Computed values

CaPtZn2Ga [Imm2] by r²SCAN (remark: metallic, and in good metals electrons carry most of the heat) → Pugh ratio (K/G) 4.07, longitudinal wave speed cL 3.70 km s⁻¹, shear sound velocity 1.59 km s⁻¹, Debye velocity 1.80 km s⁻¹, Debye characteristic temperature 203 K, κph,min 0.55 W m⁻¹ K⁻¹
PdS2O7 [P21/c] by r²SCAN → maximum spin moment within an atomic sphere 1.40 μB, energy by which the best altermagnetic configuration is favored over the best non-altermagnetic one -7.3 meV per magnetic atom
Bi2NpO6 [Pnnm] by r²SCAN+U → E_above_hull 65 meV atom⁻¹, theoretical density 8.16 g/cm³
YbBr2 [Pbca] by r²SCAN+rVV10 → mean atoms-in-molecules (AIM) charge on Yb 1.56 e, mean atoms-in-molecules (AIM) charge on Br -0.78 e
Ag3Sc3HfSe8 [R-3m] by r²SCAN → slope of Eg versus pressure -43.5 meV/GPa, calculated change in band gap per unit volumetric strain 2.48 eV, calculated dE_g^dir/d ln V 2.26 eV, bulk modulus B 57.0 GPa
SrLaNiRuO6 [Pc] by r²SCAN+U → mean Bader basin volume V_Bader of Sr 15.3 Å³, mean Bader basin volume V_Bader of La 17.5 Å³, mean Bader basin volume V_Bader of Ni 8.4 Å³, mean Bader basin volume V_Bader of Ru 9.6 Å³, mean Bader basin volume V_Bader of O 11.8 Å³
C5H11NO2S [C2/c] by r²SCAN + SOC → valence-band spin splitting Δv 0.00 meV, valence-band linear Rashba/Dresselhaus spin-splitting coefficient 0.00 eV Å, spin splitting of the conduction band 0.00 meV, coefficient α of the linear-in-k spin splitting in the conduction band 0.00 eV Å
ScPd3Pt [C2/m] by r²SCAN → real permittivity ε′ at 633 nm -0.15, imaginary dielectric function ε2(633 nm) 22